DFT results

According to PET-OMat-S (machine-learned potential), TiRuAl<sub>2</sub> (space group Fm-3m, no. 225) has a lowest q = 0 optical phonon frequency ν<sub>opt</sub> (minus sign if imaginary) of 113.9 1/cm.
According to MS1, NaInGa<sub>2</sub>S<sub>4</sub> (space group I4/m, no. 87) has a hole effective mass m<sub>h</sub>* harmonically averaged over directions of 1.969 m_0.